With DFT-r2SCAN, we obtain for antimony diffusion via vacancies in trimolybdenum silicide (Mo₃Si) in Pm3̄n (on Mo's site, paired with a vacancy of Mo) a net Bader charge of the Sb atom in the transition state of -0.60 e, a magnetic moment of Sb at the transition state of 0 μB, a relaxation volume at the saddle point of 4.2 Å^3, a minimum Sb-Mo distance at the transition state of 2.54 angstrom and a minimum Sb-Si distance at the transition state of 3.21 angstrom.